When an SnS-type monolayer of GeS (relaxed from a polar start) is calculated with LDA (remark: not checked against measurements), the lattice constant along the armchair (AC) axis is 3.965 angstrom, the unit-cell length along the zig-zag direction is 3.715 angstrom, the vertical distance between the topmost and bottommost atoms is 2.41 angstrom, the polar cation displacement along the armchair direction is 0.320 angstrom, the 2D electric polarization in the plane of the sheet is 357 pC/m and the Z_eff per metal atom over its polar displacement is 5.1 e. We ran r2SCAN on monolayer SnSe in the SnS structure (at -1% biaxial strain, relaxed from a polar start) (remark: not checked against measurements) and found that its lattice constant along the armchair (AC) axis is 4.562 angstrom, its unit-cell length along the zig-zag direction is 4.116 angstrom, its vertical distance between the topmost and bottommost atoms is 2.95 angstrom, its polar cation displacement along the armchair direction is 0.408 angstrom, its 2D electric polarization in the plane of the sheet is 340 pC/m and its Z_eff per metal atom over its polar displacement is 4.9 e.